crystal, space group, system, method, remark, result, observed
NiMn, P4/mmm, -1.5% uniaxial strain along [001], GGA-PBEsol, doubtful, density of states within about 0.4 eV of the Fermi level 0.930 states/eV per atom, -
Ta5NbN6, Cm, "+1% biaxial strain in the (010) plane, other dimensions held", revTPSS, -, density of states within about 0.4 eV of the Fermi level 0.117 states/eV per atom, -
TiTa2NbO8, Cmmm, at 4 GPa, PBE+U, -, density of states within about 0.4 eV of the Fermi level 0.509 states/eV per atom, -
W2MoVS8, Pmm2, -, vdW-DF-C09, -, density of states within about 0.4 eV of the Fermi level 0.239 states/eV per atom, -
HfZrTiN3, C2/m, +1% biaxial strain in the (001) plane, GGA-PBEsol, -, "density of states within about 0.4 eV of the Fermi level 0.313 states/eV per atom; energy relative to the unstrained cell 3.254 meV/atom; mean in-plane stress, positive in tension 4.848 GPa", -
Au5Cu3Sn8, C2/m, -0.75% biaxial strain in the (001) plane, GGA-PBE, -, "density of states within about 0.4 eV of the Fermi level 0.368 states/eV per atom; energy relative to the unstrained cell 0.835 meV/atom; mean in-plane stress, positive in tension -0.786 GPa", -
LaMnO3, Pnma, -1.6% biaxial strain in the (001) plane, GGA-PBEsol, -, "density of states within about 0.4 eV of the Fermi level 0.246 states/eV per atom; spin polarisation near the Fermi level -10.91 %; largest spin moment on one atom 2.984 μB; energy relative to the unstrained cell 3.754 meV/atom; mean in-plane stress, positive in tension -3.077 GPa", "unstrained LaMnO3 (orthorhombic, Pnma): ordered moment = 3.7 μB (for Mn, 4.2 K)"
CuCdO2, P4/nmm, on the lattice of CuZnO2, GGA-PBE, -, density of states within about 0.4 eV of the Fermi level 0.424 states/eV per atom, -
MoVSe4, Pc, on the lattice of ZrVSe4, GGA-PBEsol, -, density of states within about 0.4 eV of the Fermi level 0.756 states/eV per atom; spin polarisation near the Fermi level 28.59 %; largest spin moment on one atom 1.408 μB, -
Mn2AuZn, P4/mmm, -, r²SCAN, -, density of states within about 0.4 eV of the Fermi level 0.438 states/eV per atom; largest spin moment on one atom 3.922 μB, -
ZnTe5, Pmna, -, optB88-vdW, doubtful, density of states within about 0.4 eV of the Fermi level 0.526 states/eV per atom, -
Pt6Si5, P2_1/m, -2% uniaxial strain along [010], DFT-LDA, -, density of states within about 0.4 eV of the Fermi level 0.164 states/eV per atom, -
MnTe, Cmcm, -1.2% uniaxial strain along [010], GGA-PBE, -, density of states within about 0.4 eV of the Fermi level 0.545 states/eV per atom; largest spin moment on one atom 4.166 μB, "unstrained MnTe (NiAs type, P63/mmc): ordered moment = 5 μB (for Mn)"
Mg10TlIn, C2, -3.6% biaxial strain in the (001) plane, GGA-PBEsol, -, "density of states within about 0.4 eV of the Fermi level 0.378 states/eV per atom; mean in-plane stress, positive in tension -2.182 GPa", -
hexagonal Mg2Ni, -, +2.4% biaxial strain in the (10-10) plane, GGA-PBEsol, -, "density of states within about 0.4 eV of the Fermi level 0.535 states/eV per atom; energy relative to the unstrained cell 7.981 meV/atom; mean in-plane stress, positive in tension 2.943 GPa", -
Au2Ag3In5Bi2, Cm, on the lattice of Au2Ag3In5Sn2, GGA-PBEsol, -, density of states within about 0.4 eV of the Fermi level 0.377 states/eV per atom, -